Within ωB97M-V//ωB97X-D3(BJ), the reactant complex of the gas-phase protolysis NbCl5 + CH3CH2OH → Nb(CH3CH2O)Cl4 + HCl (singlet) (remark: not checked against measurements) is found to have an enthalpy relative to the separated reactants at 298 K of -84.7 kJ mol⁻¹. the reaction of Ti(NH$_{2}$)$_{3}$I with NH$_{3}$ to form Ti(NH$_{2}$)$_{4}$ and HI in the gas phase was studied in PW6B95-D3(BJ)//ωB97X-D3(BJ) (remark: the same calculation in ωB97M-V missed its lab check on transition metals' reaction enthalpies), where its enthalpy of reaction at 298 K equals 96.2 kJ mol⁻¹.